Computed values

| Crystal | Space group | Case | Method | Remark | Result |
|---|---|---|---|---|---|
| In_2 cluster on the clean MgO(100) surface | - | most favorable lying-down configuration | r²SCAN+rVV10 | - | shortest In-In distance within the cluster 3.00 Å; shortest distance to a surface O atom 2.44 Å; net Bader charge on the cluster -0.09 e; net Hirshfeld spin moment on the cluster 1.4 μB; adhesion energy against the free cluster frozen in this shape (positive if bound) 1.62 eV |
| gas-phase oxidative addition Rh(MeCp) + SiH2Cl2 → RhH(SiHCl2)(MeCp) | - | - | PW6B95-D3(BJ)//ωB97X-D3(BJ) | the same calculation in ωB97M-V missed its lab check on transition metals' reaction enthalpies | reaction enthalpy at 298 K -214.6 kJ/mol |
| gas-phase reaction Sn(NEtMe)4 → SnH(NEtMe)3 + MeN=CHMe | - | - | r²SCAN-D4//PBE0-D3(BJ) | not checked against measurements | reaction enthalpy at 298 K 76.4 kJ/mol |
| isolated neutral Ar–As atom pair | - | lowest-energy state found, with respect to the isolated atoms | scalar-relativistic CCSD(T) | not checked against measurements | interaction energy (2.6 Å apart) 0.821 eV; interaction energy (2.8 Å apart) 0.436 eV; interaction energy (3 Å apart) 0.220 eV; interaction energy (3.25 Å apart) 0.084 eV; interaction energy (3.5 Å apart) 0.023 eV |
| Ca and Zr co-doped wurtzite AlN (25% and 25% of cation sites, respectively) | - | no applied stress, one quasirandom Al24Ca12Zr12N48 supercell, single-domain homogeneous reversal by way of the h-BN-type structure | DFT-PBEsol | the same calculation in r2SCAN+rVV10 missed its lab check; real films switch at far lower fields | intrinsic coercive field from the path's steepest slope (forward) 9.4 MV/cm; intrinsic coercive field from the path's steepest slope (backward) 9.4 MV/cm |
| Si(111)-H surface | - | reaction Ge2H6(g) + H* → GeH3* + GeH4(g) (exchange with a surface group; the molecule's Ge atom gives one of its own H atoms to the leaving group, and takes the surface's) at a surface Si atom, in-plane supercell area 1.15 nm² | HSE06-D3(BJ)//r²SCAN+rVV10 | not checked against measurements | adsorption energy before reaction (negative if bound) -0.36 eV; reaction energy (from the separated reactants to the separated products) -0.29 eV; reaction energy (from the separated reactants to the adsorbed products, before desorption) -0.54 eV; desorption energy of the gaseous product 0.25 eV |
| HfO2 with the monoclinic P21/c structure, Ca acceptors on 3.12% of the cation sublattice, O-site vacancies (1.56%) providing charge compensation | - | on a (001) polar-phase template at +2% epitaxial strain, in its own energetically favored orientation, one Hf31CaO63 quasirandom configuration | DFT-PBEsol | not checked against measurements | energy relative to the polar Pca21 film -85.2 meV per formula unit |
| reaction RuH2(PF3)4(g) + Al(CH3)3(g) → RuAl(s) + 4 PF3(g) + 1/2 C2H6(g) + 2 CH4(g) | - | - | rev-vdW-DF2 | this method missed its lab check, putting depositions too far uphill | electronic reaction energy -0.78 eV; reaction free energy with each gas at 1 bar (200 °C) -3.71 eV; reaction free energy with each gas at 1 bar (300 °C) -4.30 eV; reaction free energy with each gas at 1 bar (400 °C) -4.88 eV |
| low-density amorphous InGaZnO4 (5.53 g/cm³) | - | In atom (neighbours O at 2.05, 2.06, 2.08 and 2.09 Å; nearest metal In at 3.21 Å; 2.26 Å from the defect) at an O vacancy (charge +1; the missing O was bonded to 1 In, 1 Ga and 1 Zn; nearest metals Ga at 1.7 Å, Zn at 1.9 Å, In at 2.3 Å, Ga at 2.8 Å and Ga at 3.3 Å) | LAK on r²SCAN geometries | a learned potential made the glass; this form is never the stable one in HSE06 | net s spin on the atom (in its PAW sphere) 0.004 electrons; net p spin on the atom (in its PAW sphere) 0.002 electrons; net d spin on the atom (in its PAW sphere) 0.004 electrons |
| a free-standing (001) film of 6 cation layers cut from monoclinic (P21/c) Hf0.5Zr0.5O2 | - | Hf and Zr in alternate planes, with 4 H2O taken up on each face per 27 Å² cell | PBEsol on r²SCAN+rVV10 geometries | the same calculation in r2SCAN+rVV10 missed its lab check | surface energy (mean of both faces, relative to the crystal and free H2O at 0 K) -1.0 J/m2; energy change from the bare film (per H2O taken up, negative if favorable) -1.082 eV |
| amorphous In-Ga-Zn oxide (In:Ga:Zn = 1:1:4) | - | Zn atom (bonded to 4 O; 4.00 Å from the defect) at an O vacancy holding one H (charge -1; as H on metal; the missing O was bonded to 1 In and 3 Zn; nearest metals Ga at 1.5 Å, In at 1.8 Å, Zn at 2.5 Å, Zn at 2.6 Å and Zn at 3.3 Å) | HSE06 on r²SCAN geometries | such values missed their lab check; a learned potential made the glass; metals trap two of the electrons, and in HSE06 such forms are almost never as stable as charge +1 | quadrupole coupling C_Q of ⁶⁷Zn 16.3 MHz |
| clean monoclinic HfO2(-111) surface | - | F atom (bonded to 3 Hf of the surface) of reacted ClF3 (split into ClF (on O) and 2 × F (on Hf)), at a coverage of 0.76/nm² | r²SCAN ΔSCF on r²SCAN+rVV10 geometries | not checked against measurements; other products may be lower | core-level F 1s binding-energy shift (relative to F bonded to Cl in gaseous ClF3, the mean over its unlike such atoms) -2.40 eV; initial-state part of the F 1s shift (relative to F bonded to Cl in gaseous ClF3, the mean over its unlike such atoms) -1.11 eV; final-state (screening) part of the F 1s shift (relative to F bonded to Cl in gaseous ClF3, the mean over its unlike such atoms) -1.29 eV |
| Mg5In2 | Ibam, orthorhombic | after r2SCAN structural relaxation, unit cell with c < a < b | LAK + Boltzmann transport with a constant relaxation time | the same calculation in r2SCAN missed its lab check on Hall coefficients for a constant mean free path | ordinary weak-field Hall coefficient at 295 K (negative if electron-like) (field along a) -0.922 ×10⁻¹⁰ m³/C; ordinary weak-field Hall coefficient at 295 K (negative if electron-like) (field along b) -1.55 ×10⁻¹⁰ m³/C; ordinary weak-field Hall coefficient at 295 K (negative if electron-like) (field along c) 0.249 ×10⁻¹⁰ m³/C; ordinary weak-field Hall coefficient at 295 K (negative if electron-like) (averaged over directions) -0.740 ×10⁻¹⁰ m³/C |
| WCl5(a) → WCl4(a) + Cl(a) on the W(110) facet | - | - | rev-vdW-DF2 | this method missed its lab check; it probably has a faster way to split | activation barrier from the adsorbed reactant 0.10 eV; energy of the transition state relative to the gas-phase reactant -5.59 eV |
| gaseous W(O)Me2 | - | name: dimethyloxotungsten | CCSD(T)//ωB97X-D3(BJ) | not checked against measurements | anion vertical detachment energy 1.22 eV |
| Mo(CH2CHCH2)Cp(CO)2 adsorbed on Mo(110) precovered with 4.6 H per nm² | - | slab cell with a surface area of 1.75 nm² | rev-vdW-DF2 | this method missed its lab check on clean surfaces; a bond is so stretched that an adsorbate may be little more than its pieces; an adsorbed state may be short-lived; it may split as it lands | change in adsorption energy from the clean surface (positive if weaker) 0.07 eV |